Simulation summary

[r²SCAN] HfTa2C2 (space group R-3m): net spin moment = 0.00 μB/atom
[r²SCAN+rVV10] NiMnF8 (space group #113): net spin moment = 0.00 μB/atom
[HSE06] PbThO3 (space group #129): net spin moment = 0.00 μB/atom
[r²SCAN] AcRh2Si2 (space group #139): net spin moment = 0.00 μB/atom
[r²SCAN] KCuCO3 (space group #73): net spin moment = 0.00 μB/atom
[r²SCAN] ZnAu2O4 (space group #141): net spin moment = 0.00 μB/atom
[r²SCAN+rVV10] Ba4Ir (space group #141): net spin moment = 0.00 μB/atom
[r²SCAN] Y4Zr4N7 (space group #10): net spin moment = 0.00 μB/atom
[r²SCAN] CaSnF6 (space group #148): net spin moment = 0.00 μB/atom
[r²SCAN] CaPtAs (space group #109): net spin moment = 0.00 μB/atom
[r²SCAN] ScPd5Si (space group #123): net spin moment = 0.00 μB/atom
[r²SCAN] Sc2WRe5N12 (space group Amm2): net spin moment = 0.00 μB/atom